Simulation summary

dimer-reconstructed Si(100)-(2×1) surface with each dimer atom capped by one H, etch step (*O)2(*SiH)SiF + HF(g) → (*O)2SiF2 + *SiH2 (HF breaking the Si-Si dimer bond; O inserted in two of its back bonds), 1.18 nm² slab cell by transition-state theory on HSE06-D3(BJ)//r2SCAN+rVV10 (remark: r2SCAN+rVV10 missed its lab check on barriers) → log10 of the rate of crossing the barrier in s⁻¹ (from the gas at 1 Torr, per free site, 25 °C) -21.1, log10 of the rate of crossing the barrier in s⁻¹ (from the gas at 1 Torr, per free site, 250 °C) -10.8, log10 of the rate of crossing the barrier in s⁻¹ (from the gas at 1 Torr, per free site, 600 °C) -5.2, log10 of the rate constant of crossing the barrier in s⁻¹ (from the adsorbed state, 25 °C) -15.2, log10 of the rate constant of crossing the barrier in s⁻¹ (from the adsorbed state, 250 °C) -3.6
α-cristobalite SiO2(101) with 4.9 single silanols per nm², reaction O-SiHCl2* + H → O-SiHCl* + HCl (ligand's removal by a hydrogen atom; following O-H* + SiHCl3 → O-SiHCl2* + HCl; the grafted Si is bonded to one O of the surface), 1.63 nm² cell by transition-state theory on r2SCAN+rVV10 (remark: not checked against measurements) → log10 of the rate of crossing the barrier in s⁻¹ (from the gas at 1 Torr, per free site, 100 °C) -2.5, log10 of the rate of crossing the barrier in s⁻¹ (from the gas at 1 Torr, per free site, 200 °C) -0.8, log10 of the rate of crossing the barrier in s⁻¹ (from the gas at 1 Torr, per free site, 300 °C) 0.3, log10 of the rate of crossing the barrier in s⁻¹ (from the gas at 1 Torr, per free site, 400 °C) 1.1